Simulation summary

* hexagonal CLu2N2O2 in P63/mmc, no. 194: PBEsol second-order elastic constant C33 269.2 GPa, second-order elastic constant C44 11.21 GPa, ν_H 0.398
* Li2Cu2TiS4 in I-42m: HISS calculated energy band gap 3.1 eV
* rhombohedral AlAs2B3P2 in R3m, no. 160: PBEsol Debye temperature from elastic constants 526.0 K
* In3Ge in I4/mmm: r²SCAN E_f 0.2 eV/atom
* SrZnCdF6 in P312: r²SCAN (remark: doubtful) hole effective mass (harmonic mean over directions) 4.571 m₀
* Ti3V2WRh3Ga3 in Imm2: LDA electronic density of states near the Fermi level (within about 0.4 eV) 0.810 states/eV per atom, spin polarisation near the Fermi level -0.39 %, maximum local spin moment 2.078 μ_B
* monoclinic ClF in P21/c, no. 14, P = 4.5 GPa: HSE06+D3 lattice parameter along the a axis 5.962 angstrom, unit-cell parameter b 3.736 angstrom, c-axis lattice parameter 5.939 angstrom, volumetric mass density 2.818 g/cm^3, mean nearest-neighbor separation 1.626 angstrom, smallest first-neighbour distance of chlorine 1.626 angstrom
* rhombohedral Se6Ti2V in R-3, no. 148: r²SCAN+D3(BJ) (remark: without LO-TO splitting) highest Γ-point phonon frequency 305 cm-1